Computed values

Crystal & Symmetry & System & Functional & Q_Zr (Bader, single atom at r = 4.9 Å from the defect centre) [e] \\
\hline
Hf1 O4 Zr1 & Pc, No. 7 & La_Hf–C_O, polar orthorhombic, layer-by-layer Hf/Zr ordering on (001), defect charge -1, O site (nearest neighbors: 2 Hf at 2.12–2.24 Å, 2 Zr at 2.15–2.26 Å) & r²SCAN & 2.66 \\